DFT results

Calculations on W2PtAg (space group Amm2) with r²SCAN yield a formation energy of 0.39 eV/atom.
Calculations on NaCP (space group Cc) with PET-OMat-S (machine-learned potential) yield a formation energy of 0.59 eV/atom.
Calculations on Zn2PdTi (space group F-43m) with HSE (remark: doubtful: it includes the strain energy of another functional's geometry) yield a formation energy of -0.45 eV/atom.
Calculations on Sc2Bi2STe5 (space group R3m) with DFT-LDA (remark: doubtful: it includes the strain energy of another functional's geometry) yield a formation energy of -0.75 eV/atom.
With GGA-PBEsol, we obtain for HgCd3Se3Te (space group P3m1) a formation energy of -0.44 eV/atom.
With HSE, we obtain for Zn5BeS4Se2 (space group P3m1) (remark: doubtful: it includes the strain energy of another functional's geometry) a formation energy of -0.92 eV/atom.
Calculations on PtTi3N (space group Pm-3m) with GGA-PBEsol yield a formation energy of -1.30 eV/atom.
With r2SCAN+rVV10, we obtain for Na5LiCl3Br3 (space group P1) a formation energy of -1.92 eV/atom.
Calculations on Ga2Al3CuO8 (space group Imm2) with GGA-PBEsol yield a formation energy of -2.28 eV/atom.
With PBEsol+D3, we obtain for Sr2ZnSbBi (space group Cmc21) (remark: doubtful: it includes the strain energy of another functional's geometry) a formation energy of -0.76 eV/atom.
With HSE, we obtain for NbTa2K3O9 (space group Cmmm) a formation energy of -2.69 eV/atom.
With SCAN, we obtain for In2AgSbS2 (space group I-4m2) (remark: doubtful: it includes the strain energy of another functional's geometry) a formation energy of -0.35 eV/atom.